Calculations on the (10-11) surface of Cu3Al2 (R-3m) (4.7 Å film) with r2SCAN yield a surface energy of 1.48 J/m².

Calculations on the (101) face of Mo$_5$TaV$_4$ (P4/mmm) (9.0 Å film) with PBEsol yield a surface energy of 3.26 J/m².

Calculations on the (010) face of TiZnZr$_4$ (Cmmm) (12.9 Å film) with MACE-MPA-0 (machine-learned potential) yield a surface energy of 1.59 J/m².

With PET-OMat-S (machine-learned potential), we obtain for the (001) face of Ni$_2$PdSn$_4$ (C2/m) (5.1 Å film) a surface energy of 0.81 J/m².

Calculations on the (100) face of N$_2$NbV (Imm2) (8.5 Å film) with MACE-MPA-0 (machine-learned potential) yield a surface energy of 1.85 J/m².

With HSE06, we obtain for the (110) face of NiPt$_4$ (I4/m) (12.9 Å film) (remark: doubtful: it includes the strain energy of another functional's geometry) a surface energy of 1.91 J/m².

With HSE06, we obtain for the (100) face of Ruddlesden-Popper Ba$_2$O$_4$Sn (6.2 Å film) a surface energy of 0.95 J/m².

With HSE06, we obtain for the (100) face of Mg$_3$O$_4$Zn (Imm2) (5.2 Å film) a surface energy of 1.21 J/m².

With PET-OMat-S (machine-learned potential), we obtain for the (010) face of MoN$_4$W$_3$ (Pmn2$_1$) (11.4 Å film) a surface energy of 1.68 J/m².

Calculations on the Sr2FeMoO6 (100) surface (#87) (11.0 Å film) with r2SCAN (remark: doubtful) yield a surface energy of 1.19 J/m².

Calculations on the (0001) surface of Pt8Ag (P-31m) (13.6 Å film) with r2SCAN yield a surface energy of 1.58 J/m².

Calculations on the (11$\bar{2}$0) face of Ag$_2$CaS$_2$ (P$\bar{3}$m1) (10.3 Å film) with PBEsol yield a surface energy of 0.68 J/m².

Calculations on the (001) surface of Y2Se3 (Fddd) (6.0 Å film) with HISS (remark: doubtful: it includes the strain energy of another functional's geometry) yield a surface energy of 0.56 J/m².

With r2SCAN, we obtain for the (110) face of CaInLaZn (F$\bar{4}$3m) (10.7 Å film) a surface energy of 0.80 J/m².

With PBEsol, we obtain for the (100) face of Ag$_4$BaPd$_2$ (I4/mmm) (7.0 Å film) a surface energy of 0.93 J/m².

Calculations on the (110) face of Mo$_8$Ta$_3$ (C2/m) (8.3 Å film) with PET-MAD-S 1.6 (machine-learned potential) yield a surface energy of 3.29 J/m².